First-principles data

ScSbSe (space group P4/nmm) by LDA -> theoretical bandgap energy 0.0 eV
ordered La2Te0.75S2.25 (space group C2) by MVS -> theoretical bandgap energy 2.2 eV
Sr2Ca2MgAg (space group P-1) by PBEsol -> theoretical bandgap energy 0.0 eV
Rb2NaIrCl6(11-20) surface (space group P-3m1), 7.0 Å film by HSE06 -> theoretical bandgap energy 3.8 eV